HISS gives near-interface Si dangling bond (N3 backbonds) + NH2, Si3N4 on polar Al0.25Ga0.75N (1.0 Å into amorphous Si3N4 from interface 2 (N face, (000-1), of Al0.25Ga0.75N)) (remark: one site in one model; shallow levels aren't counted; a lower structure may be missing) a thermodynamically stable charge state for all Fermi levels in the Al0.25Ga0.75N gap of 0.00 e.